First-principles data

| compound | space group | case | theory | remark | relative formation energy of Ti (most stable site = 0) under extreme Cu-rich conditions, at which a native defect forms at no energy cost [eV] | relative formation energy of Ti (most stable site = 0) under extreme Al-rich conditions, at which a native defect forms at no energy cost [eV] | defect formation energy relative to the lowest-energy Ti site, with chemical potentials halfway between their extremes [eV] |
|---|---|---|---|---|---|---|---|
| CuAl | C2/m | Ti on Al's site, the 4i Al site whose nearest neighbor is Cu at 2.50 Å, cell with β = 125° | r2SCAN | not checked against measurements | 0.16 | 0.59 | 0.16 |